Calculations on rhombohedral IrRu3Se8 in R-3, no. 148 with MACE-MPA-0 (machine-learned potential) yield a shear modulus (Hill average) of 102.4 GPa, a Young's modulus (Hill average) of 256.6 GPa, a highest zone-centre vibration of the computed cell of 255.2 cm⁻¹, an energy of mixing from RuSe2 and IrSe2 in the Pa-3 structure of -20.87 meV/atom, a Poisson's ratio (Hill average) of 0.253 and a longitudinal speed of sound in a polycrystal of 6.014 km/s.

Calculations on rhombohedral ordered NaTa0.5Nb0.5O3 in R3, no. 146 with SevenNet-l3i5+D3(BJ) (machine-learned potential) yield a shear modulus (Hill average) of 54.39 GPa, a Young's modulus (Hill average) of 141.8 GPa, a highest zone-centre vibration of the computed cell of 905.2 cm⁻¹, a Poisson's ratio (Hill average) of 0.304, a longitudinal speed of sound in a polycrystal of 5.813 km/s and a transverse speed of sound in a polycrystal of 3.086 km/s.